Computed values

With HSE06 on r2SCAN geometries, we obtain for an In atom (bonded to 5 O; 3.24 Å from the defect) at interstitial H (charge +1; as a hydroxyl; nearest metals Ga at 2.5 Å, In at 2.7 Å, Zn at 3.0 Å, In at 3.2 Å and Ga at 3.6 Å) in amorphous InGaZnO4 (cooled at 270 K/ps) (remark: such values missed their lab check, which had only other elements; a learned potential made the glass) a quadrupole coupling C_Q of ¹¹⁵In of 321 MHz.